Calculated properties

formula; case; method; remark; ε(0/-1) − E_VBM, 4H-SiC [eV]
a C dangling bond (backed by three Si) near the interface of SiO2 on the polar faces of 4H-SiC (model 2); 1.0 Å into the 4H-SiC from interface 2, the C face, (000-1), of 4H-SiC against SiO2; r2SCAN meta-GGA; "one site in one model; the same calculation in HSE06 failed its lab check"; 1.21